Formula; Symmetry; Case; Functional; Remark; Result
2-atom Ti cluster on clean beta-phase Si3N4(0001); -; lowest-energy configuration found, surface reaction allowed; DFT (PBEsol); "the same calculation in r2SCAN+rVV10 missed its lab check; it reacts with the surface, and a lower structure may well be missing; the surface is metastable, as it has a lower form"; "E_b/n relative to isolated adatoms (positive = attractive) -0.47 eV; ΔE per atom relative to bulk metal -1.74 eV; mean adsorption energy per atom relative to free atoms (positive = exothermic) 7.56 eV"
amorphous SiO2 with 4.1 F per nm²; -; ligand transfer F* + Zn(CH3)2 → CH3* + ZnF(CH3), which hands CH3 to a top Si atom (originally bonded to 3 O and 1 F), 1.45 nm² cell; r²SCAN+rVV10; "one patch of a glass that a learned potential made; the surface is metastable, as it has a lower form"; "interatomic C-Si distance in the activated complex (bond made by the reaction) 2.10 Å; interatomic Zn-F distance in the activated complex (bond made by the reaction) 2.30 Å; zinc-carbon distance in the transition-state geometry, for the bond that breaks 2.14 Å; fluorine-silicon distance in the transition-state geometry, for the bond that breaks 1.67 Å; minimum possible magnitude of the TS imaginary frequency 94 cm-1"
the gas-phase dissociative electron attachment e⁻ + GaMe2(hmds) → GaMe(hmds)⁻ + CH3; -; hmds: bis(trimethylsilyl)amido; r²SCAN-D4//ωB97X-D3(BJ); not checked against measurements; 0 K thermochemical threshold energy 1.49 eV
In2O3 (Ia-3) with Bi on 1.56% of the In sites (4.8×10²⁰ cm⁻³); -; periodic array of neutral dopants, site beside 6 O, at the undoped r2SCAN lattice, site symmetry -3, no spin-orbit coupling; TASK on r²SCAN geometries; "not checked against measurements; another form is close in energy, and other methods may prefer it"; "computed mean height above the valence band edge of the impurity band in the forbidden gap 1.09 eV; computed E_min − E_VBM for the impurity band in the gap 1.04 eV; computed E_max(in-gap impurity band) − E_v 1.10 eV; filling factor of the impurity band within the energy gap 100 %; Bi-projected weight of the in-gap impurity band 25 %; combined contribution of the sites adjacent to the Bi dopant to the in-gap defect band 61 %"
amorphous indium gallium oxide with an atomic In:Ga ratio of 2:1; -; O atom (bonded to 2 In and 2 Ga at 1.87 to 2.33 Å), pristine, quenched model 4; LAK on r²SCAN geometries; "such values missed their lab check; a learned potential made the glass"; nuclear quadrupole coupling constant C_Q of ¹⁷O -2.55 MHz
4H-SiC; P63mc; S on C's site next to a vacancy of Si, 4H polytype, charge +1, spin 3/2, on the hexagonal site of Si and the quasi-cubic site of C, about Cs symmetry, nucleus: C with 3 Si at 1.84 to 1.85 Å, with the most spin, mean of 3 alike; hybrid DFT (HSE06); "a state with opposed spins is lower; the ground state is unsure"; "principal ¹³C hyperfine coupling constant of smallest magnitude 13.3 MHz; principal ¹³C hyperfine coupling constant of intermediate magnitude 13.4 MHz; A(¹³C) principal value (largest in magnitude) 77.0 MHz; core contribution to A_iso(¹³C) -24.4 MHz"
monoclinic zirconia; #14; Al_Zr-N_O, charge +1, spin 1/2, on the O site with 3 Zr at a mean 2.09 Å, about C1 symmetry, nucleus: Zr with 7 O at 2.01 to 2.36 Å, 3.28 Å from the atom with the most spin; DD-PBE0 on HSE06 geometries; "this charge is never the stable one; the isotropic part is numerically unsure by about 3 MHz; the isotropic part lacks core polarization"; a_iso(⁹¹Zr) -9.09 MHz
excess La atom in non-crystalline Y2Si2O7; -; q = +2, E_F = E_g/2 above the VBM, average of the lowest-energy sites of all cells; DFT (r2SCAN); "not checked against measurements; a learned potential made the glass; charge or spin leaves the guest in some cells"; "incorporation energy with respect to bulk La -2.66 eV; insertion energy relative to an isolated La atom -6.59 eV"
amorphous Ga-Zn oxide (Ga:Zn = 5:1); -; "Ga atom (bonded to 4 O; to 5 O without the defect; 2.97 Å from the defect) at interstitial H (charge -1; as a hydroxyl; nearest metals Ga at 2.4 Å, Zn at 2.5 Å, Zn at 2.5 Å, Ga at 2.6 Å and Ga at 2.7 Å)"; LAK on r²SCAN geometries; "such values missed their lab check; a learned potential made the glass; metals trap two of the electrons; includes a lasting rearrangement of the glass"; quadrupole interaction constant C_Q of the ⁷¹Ga nucleus 29.3 MHz
zinc blende ZnO with Li on 8.33% of the cation sites and Al on 8.33% of the cation sites; -; stress-free, one quasi-random Zn40Li4Al4O48 cell; r²SCAN+rVV10; -; "effective coordination number (ECN) of O 3.8; average bond length l_av of O 1.937 Å"
the reaction 3/2 [Cu(iPr-amd)]2(g) + 4 Al(CH3)3(g) → Cu3Al(s) + 3 Al(iPr-amd)(CH3)2(g) + 3 C2H4(g) + 3 H2(g); -; iPr-amd: N,N'-diisopropylacetamidinate; ωB97M(2) with measured sublimation enthalpies and rev-vdW-DF2's formation energy of the solid; the same calculation in ωB97M-V missed its lab check; ΔH_298K for the reaction -2.75 eV
MgZn3Se4; P-43m; Cd on Mg's site, an ordered alloy; DD-RSH-CAM; -; stable dopant charge state q (the only one) 0.00 e
first intermediate in the aqueous cleavage of the Si-C bond of SiF3-CH2Cl (a cluster model of a low-k film, as made or after a plasma) by F⁻; -; "3 further explicit waters, etchant at 1 mol/L, associative path; at this point: adduct"; B3LYP-D4/C-PCM; -; Si–C distance to the leaving group 1.888 Å
wurtzite AlN; P63mc; Y on Al's site next to a vacancy of Al, charge -2, spin 1/2, about Cs symmetry, nucleus: Y with 4 N at 2.17 to 2.26 Å, part of the defect, 4.51 Å from the atom with the most spin; r²SCAN on HSE06 geometries; the isotropic part lacks core polarization; "⁸⁹Y Fermi contact coupling a_iso 0.42 MHz; A_dip(⁸⁹Y) (A∥ = A_iso + 2A_dip) -0.58 MHz"
reaction Rh(acac)(CO)2* + H* → Rh(CO)2* + Hacac* on Rh(100); -; Hacac: acetylacetone (enol), acac: acetylacetonate; rev-vdW-DF2; this method puts whole depositions too far uphill; reaction energy relative to isolated adsorbed species, without coadsorbate interactions 0.12 eV
SiClCH3* → SiCH3* + Cl* on the Ni/Si-terminated NiSi(010) surface (lattice parameters b < a < c); -; -; RPBE//rev-vdW-DF2; "the surface itself rearranges; the barrier may be too low, as DFT didn't follow the whole path"; E_a from the adsorbed reactant 0.45 eV